rev-vdW-DF2 run on TaTi (Cmmm, No. 65) finished: density of states within about 0.2 eV of the Fermi energy = 1.781 states/eV per atom, mean carrier speed at the Fermi energy = 3.550 10⁵ m/s, energy difference ΔE with respect to the P-6m2 phase = -94.53 meV/atom
DFT-PBEsol run on GaInNSb (R3m, No. 160), (0001) biaxial strain, ε = +2.4% finished: density of states within about 0.2 eV of the Fermi energy = 0.204 states/eV per atom, mean biaxial stress (tension positive) = 2.951 GPa
DFT-r2SCAN run on NbTa5 (P2/m, No. 10), (001) biaxial strain, ε = +1% finished: density of states within about 0.2 eV of the Fermi energy = 1.252 states/eV per atom, strain energy per atom = 2.980 meV/atom, mean biaxial stress (tension positive) = 2.658 GPa
DFT-r2SCAN run on MoCrN2 (R-3m, No. 166) (remark: not the ground state) finished: density of states within about 0.2 eV of the Fermi energy = 0.430 states/eV per atom, mean carrier speed at the Fermi energy = 4.803 10⁵ m/s, spin polarization near the Fermi level = 29.88 %, largest local magnetic moment (spin contribution) = 2.776 Bohr magnetons
DFT-PBE run on Cu3Cd3P4 (P-42m, No. 111) finished: density of states within about 0.2 eV of the Fermi energy = 0.467 states/eV per atom
DFT-PBEsol run on SnTaSe4 (P-3m1, No. 164), (0001) biaxial strain, ε = +3% finished: density of states within about 0.2 eV of the Fermi energy = 0.398 states/eV per atom
optB88-vdW run on AlAuTe2 (P-3m1, No. 164) finished: density of states within about 0.2 eV of the Fermi energy = 0.394 states/eV per atom, mean carrier speed at the Fermi energy = 5.914 10⁵ m/s
DFT-PBE run on Bi2Cd2AuAg (R3m, No. 160), (0001) biaxial strain, ε = -1% finished: density of states within about 0.2 eV of the Fermi energy = 0.366 states/eV per atom, strain energy per atom = 0.949 meV/atom, mean biaxial stress (tension positive) = -0.569 GPa
DFT-PBEsol run on Cu4MoTi (F-43m, No. 216) finished: density of states within about 0.2 eV of the Fermi energy = 1.269 states/eV per atom, spin polarization near the Fermi level = 3.27 %, largest local magnetic moment (spin contribution) = 0.246 Bohr magnetons
r2SCAN+D3(BJ) run on Nb4TiN5 (I4/mmm) (remark: doubtful) finished: density of states within about 0.2 eV of the Fermi energy = 0.416 states/eV per atom
DFT-PBEsol run on ZrC (P6_3mc, No. 186) (remark: doubtful) finished: density of states within about 0.2 eV of the Fermi energy = 0.077 states/eV per atom
DFT-PBEsol run on Co6FeMn (P4/mmm, No. 123), cell parameters taken from MnFePt6 finished: density of states within about 0.2 eV of the Fermi energy = 1.504 states/eV per atom, spin polarization near the Fermi level = -79.12 %, largest local magnetic moment (spin contribution) = 3.707 Bohr magnetons